{"compound": "amorphous InGaZnO4 of low density (4.75 g/cm³)", "system": "Zn atom (bonded to 4 O at 1.93 to 2.00 Å), defect-free, quenched sample 1", "method": "r²SCAN", "remark": "such values missed their lab check; a learned potential made the glass", "quadrupole coupling C_Q of ⁶⁷Zn [MHz]": 34.7, "field-gradient asymmetry η": 0.25}